Calculated properties

Calculations on adsorbed SiClI3 on the Si-terminated (011) facet of IrSi (axes chosen so that b < a < c) with rev-vdW-DF2 (remark: some starts fell apart, so it may be short-lived) yield a zero-point energy change on adsorption of 0.01 eV, a net Bader charge on the adsorbate of 0.07 e, a work function change on adsorption (one adsorbate per 1.57 nm²) of -0.32 eV and a highest harmonic wavenumber of the adsorbate of 522 cm-1.
With rev-vdW-DF2, we obtain for Mo(N(CH3)2)4 adsorbed on Mo/Si-terminated tetragonal MoSi2(110) a zero-point energy change on adsorption of 0.12 eV, a net Bader charge on the adsorbate of -0.53 e, a work function change on adsorption (one adsorbate per 1.61 nm²) of -1.10 eV and a highest harmonic wavenumber of the adsorbate of 3025 cm-1.
Calculations on cyclo[C(CH2)CHCHCHCH] on Si-terminated PtSi(011) (axes b < a < c) with rev-vdW-DF2 yield a zero-point energy change on adsorption of 0.06 eV, a net Bader charge on the adsorbate of -1.06 e, a work function change on adsorption (one adsorbate per 1.58 nm²) of -0.34 eV and a highest harmonic wavenumber of the adsorbate of 3134 cm-1.
Calculations on molecularly adsorbed 1,3-cyclopentadiene on Ru(0001) with rev-vdW-DF2 yield a zero-point energy change on adsorption of -0.01 eV, a net Bader charge on the adsorbate of -0.31 e, a work function change on adsorption (one adsorbate per 1.02 nm²) of -0.97 eV and a highest harmonic wavenumber of the adsorbate of 3085 cm-1.
Calculations on adsorbed Al(CH3CH(CH2)CH3)Cl2 on the Al-terminated (110) facet of Al3Ti with rev-vdW-DF2 yield a zero-point energy change on adsorption of -0.01 eV, a net Bader charge on the adsorbate of -1.11 e, a work function change on adsorption (one adsorbate per 1.4 nm²) of 0.25 eV and a highest harmonic wavenumber of the adsorbate of 2990 cm-1.
With rev-vdW-DF2, we obtain for C6H6 on CsCl-structured RuSi(110), mixed Ru/Si termination a zero-point energy change on adsorption of 0.01 eV, a net Bader charge on the adsorbate of -0.16 e, a work function change on adsorption (one adsorbate per 0.97 nm²) of -0.83 eV and a highest harmonic wavenumber of the adsorbate of 3099 cm-1.
Calculations on Hdmap adsorbed on Ni/Si-terminated NiSi(010) (axes b < a < c) (Hdmap: 1-dimethylamino-2-propanol) with rev-vdW-DF2 yield a zero-point energy change on adsorption of 0.01 eV, a net Bader charge on the adsorbate of -0.13 e, a work function change on adsorption (one adsorbate per 1.16 nm²) of -1.54 eV and a highest harmonic wavenumber of the adsorbate of 3029 cm-1.
With rev-vdW-DF2, we obtain for WF4 adsorbed on Si-terminated tetragonal WSi2(112) (remark: some starts fell apart, so it may be short-lived) a zero-point energy change on adsorption of 0.01 eV, a net Bader charge on the adsorbate of -0.82 e, a work function change on adsorption (one adsorbate per 1.24 nm²) of 0.29 eV and a highest harmonic wavenumber of the adsorbate of 634 cm-1.
Calculations on CH3CH2CH3 adsorbed on Al-terminated γ-TiAl(110) with rev-vdW-DF2 yield a zero-point energy change on adsorption of 0.01 eV, a net Bader charge on the adsorbate of -0.06 e, a work function change on adsorption (one adsorbate per 1.37 nm²) of -0.07 eV and a highest harmonic wavenumber of the adsorbate of 2998 cm-1.
With rev-vdW-DF2, we obtain for adsorbed SiF(CH3)3 on W(110) a zero-point energy change on adsorption of 0.01 eV, a net Bader charge on the adsorbate of -0.07 e, a work function change on adsorption (one adsorbate per 1.14 nm²) of -0.99 eV and a highest harmonic wavenumber of the adsorbate of 3024 cm-1.
With rev-vdW-DF2, we obtain for MoOBr2 adsorbed on Mo(111) a zero-point energy change on adsorption of 0.03 eV, a net Bader charge on the adsorbate of -1.36 e, a work function change on adsorption (one adsorbate per 1.2 nm²) of 0.34 eV and a highest harmonic wavenumber of the adsorbate of 507 cm-1.
With rev-vdW-DF2, we obtain for SiCl3F on the Si-terminated (021) facet of TiSi2 in the C49 structure (axis convention a < c < b) a zero-point energy change on adsorption of 0.02 eV, a net Bader charge on the adsorbate of -0.05 e, a work function change on adsorption (one adsorbate per 1.36 nm²) of 0.11 eV and a highest harmonic wavenumber of the adsorbate of 898 cm-1.
Calculations on HCl(ads) on Al3Ta(110) with Al termination with rev-vdW-DF2 yield a zero-point energy change on adsorption of 0.01 eV, a net Bader charge on the adsorbate of -0.11 e, a work function change on adsorption (one adsorbate per 1.4 nm²) of 0.28 eV and a highest harmonic wavenumber of the adsorbate of 2433 cm-1.
Calculations on adsorbed CF3C(O)CCOH on Ir(211) with rev-vdW-DF2 yield a zero-point energy change on adsorption of 0.04 eV, a net Bader charge on the adsorbate of -0.54 e, a work function change on adsorption (one adsorbate per 1.09 nm²) of 0.08 eV and a highest harmonic wavenumber of the adsorbate of 3558 cm-1.
Calculations on SiF2I2(ads) on CoSi2(111) with Si termination with rev-vdW-DF2 yield a zero-point energy change on adsorption of 0.02 eV, a net Bader charge on the adsorbate of -0.01 e, a work function change on adsorption (one adsorbate per 1.12 nm²) of 0.01 eV and a highest harmonic wavenumber of the adsorbate of 912 cm-1.
With rev-vdW-DF2, we obtain for HF(ads) on TaSi2(10-12) with Si termination a zero-point energy change on adsorption of 0.03 eV, a net Bader charge on the adsorbate of -0.09 e, a work function change on adsorption (one adsorbate per 1.53 nm²) of 0.32 eV and a highest harmonic wavenumber of the adsorbate of 3562 cm-1.
Calculations on MoF4 adsorbed on Mo/N-terminated β-Mo2N(001) with rev-vdW-DF2 yield a zero-point energy change on adsorption of 0.07 eV, a net Bader charge on the adsorbate of -1.36 e, a work function change on adsorption (one adsorbate per 1.08 nm²) of 0.21 eV and a highest harmonic wavenumber of the adsorbate of 497 cm-1.
With rev-vdW-DF2, we obtain for SiH2Br2(ads) on NbSi2(10-12) with Si termination (remark: some starts fell apart, so it may be short-lived) a zero-point energy change on adsorption of -0.05 eV, a net Bader charge on the adsorbate of -0.66 e, a work function change on adsorption (one adsorbate per 1.53 nm²) of 0.10 eV and a highest harmonic wavenumber of the adsorbate of 1440 cm-1.
With rev-vdW-DF2, we obtain for HMe-amd adsorbed on Al-terminated θ-CuAl2(001) (HMe-amd: N,N'-dimethylacetamidine) a zero-point energy change on adsorption of 0.06 eV, a net Bader charge on the adsorbate of -1.67 e, a work function change on adsorption (one adsorbate per 1.46 nm²) of -0.74 eV and a highest harmonic wavenumber of the adsorbate of 3282 cm-1.
With rev-vdW-DF2, we obtain for Al/Ni-terminated NiAl(110) with adsorbed Ni(CH2CHCH2)2 a zero-point energy change on adsorption of -0.04 eV, a net Bader charge on the adsorbate of -1.30 e, a work function change on adsorption (one adsorbate per 0.94 nm²) of -0.74 eV and a highest harmonic wavenumber of the adsorbate of 3120 cm-1.
With rev-vdW-DF2, we obtain for adsorbed SiH4 on Cu(111) a zero-point energy change on adsorption of -0.01 eV, a net Bader charge on the adsorbate of -0.05 e, a work function change on adsorption (one adsorbate per 0.9 nm²) of -0.30 eV and a highest harmonic wavenumber of the adsorbate of 2144 cm-1.
With rev-vdW-DF2, we obtain for Sc(acac)3 adsorbed on Al/Sc-terminated Al3Sc(111) (acac: acetylacetonate) a zero-point energy change on adsorption of -0.06 eV, a net Bader charge on the adsorbate of -3.21 e, a work function change on adsorption (one adsorbate per 2.03 nm²) of -1.20 eV and a highest harmonic wavenumber of the adsorbate of 3117 cm-1.
Calculations on Al/Co-terminated CoAl(110) with adsorbed AlI with rev-vdW-DF2 yield a zero-point energy change on adsorption of 0.04 eV, a net Bader charge on the adsorbate of 0.71 e, a work function change on adsorption (one adsorbate per 0.91 nm²) of 0.21 eV and a highest harmonic wavenumber of the adsorbate of 444 cm-1.
With rev-vdW-DF2, we obtain for Rh(C2H4)2(acac) adsorbed on Rh(211) (acac: acetylacetonate) a zero-point energy change on adsorption of -0.08 eV, a net Bader charge on the adsorbate of -0.26 e, a work function change on adsorption (one adsorbate per 1.78 nm²) of -0.84 eV and a highest harmonic wavenumber of the adsorbate of 3114 cm-1.